Simulation summary

Task: estimate the DFT (PBEsol) result for skutterudite LaRu4Sb12 (+1.5% [001] uniaxial strain).
Answer: density of states within about 0.4 eV of the Fermi level 0.514 states/eV per atom, energy relative to the unstrained cell 2.993 meV/atom and uniaxial stress, positive in tension 2.725 GPa

Q: What does DFT-LDA give for LiGe2 (R-3m, #166) (+1% [0001] uniaxial strain)?
A: The volume is 19 Å³ per atom.

Task: estimate the PET-MAD-S 1.6+D3(BJ) (machine-learned potential) result for Na4ZnP2 (R-3m, #166).
Answer: lowest optical phonon at the zone centre (negative if imaginary) 55.89 cm⁻¹

Task: estimate the DFT (PBEsol) result for Cs2AlGaS4 (C2, #5).
Answer: volume 34 Å³ per atom

Task: estimate the DFT (PBEsol) result for RuRhNiIr (Cmm2, #35).
Answer: density 14.18 g/cm³, mean distance to the nearest neighbour 2.538 Å, lattice constant a 2.649 Å, lattice constant b 4.515 Å, lattice constant c 8.906 Å and mean distance from the Ir site to its 10 nearest neighbours 2.643 Å

Q: What does r²SCAN+D3(BJ)-ATM give for Pd2AlSn (P21/c, #14) (-2.4% [001] uniaxial strain)?
A: The density of states within about 0.4 eV of the Fermi level is 0.253 states/eV per atom and the uniaxial stress, positive in tension is -2.595 GPa.

Task: estimate the r2SCAN meta-GGA result for InGa3P4 (P-4m2, #115) (remark: doubtful).
Answer: mean electron effective mass 0.20 electron masses

Q: What does PET-OMat-S (machine-learned potential) give for LaYMn4Si4 (Cmmm, #65)?
A: The lowest optical phonon at the zone centre (negative if imaginary) is 110.2 cm⁻¹.

Task: estimate the r²SCAN+D3(BJ) result for C5FeO5 (C2/c) (-1.2% biaxial strain in the (100) plane).
Answer: mean electron effective mass 3.76 electron masses

Task: estimate the DFT-LDA result for HgZnSe2 (P63mc, #186) (remark: without LO-TO splitting).
Answer: highest zone-center phonon frequency 236 cm⁻¹

Q: What does SG4 give for RhB2 (Pmmn, #59)?
A: The volume is 9 Å³ per atom.

Q: What does SevenNet-0 (machine-learned potential) give for Na2MgCdF6 (R3, #146) (remark: without LO-TO splitting)?
A: The highest zone-center phonon frequency is 457 cm⁻¹.

Task: estimate the rev-vdW-DF2 result for Hf2Zr2S5Te3 (Pm, #6) (-1.2% [001] uniaxial strain).
Answer: volume 25 Å³ per atom

Q: What does CHGNet 0.3.0 (machine-learned potential) give for HfScIr2 (Fm-3m, #225) (remark: doubtful: the cell is unstable against strain in DFT)?
A: The bulk modulus is 168 GPa.

Task: estimate the PET-MAD-S 1.6 (machine-learned potential) result for GeSi10C3 (R3m, #160) (remark: doubtful: it includes the strain energy of another functional's geometry).
Answer: formation energy 0.6 eV per atom

Q: What does PBEsol+DMFT give for Mn3CoIn4 (P4/mmm, #123) (at the lattice parameters of Mn3CoSn4)?
A: The largest lasting moment of a d shell in the paramagnet is 3.393 μB and the largest instantaneous moment of a d shell is 3.560 μB.